Crystal, Functional, Remark, Activation barrier from the adsorbed reactant [eV]
the reaction CHNH2* → CNH2* + H* on Si-terminated C49-TiSi2(021) (axes a < c < b), optB88-vdW//rev-vdW-DF2, the same calculation in rev-vdW-DF2 missed its lab check, 0.90